Calculated properties

DFT-PBE predicts that PtCrK$_{4}$F$_{12}$ [R$\bar{3}$m, #166] (remark: doubtful) has a density of states within about 0.4 eV of the Fermi energy of 0.218 states/eV per atom and a spin polarization near the Fermi level of 97.59 %.

DFT-PBE predicts that Co$_{6}$SiBi$_{4}$ [P6$_{3}$/mmc, #194] has an average volume per atom of 17.5 Å3/atom.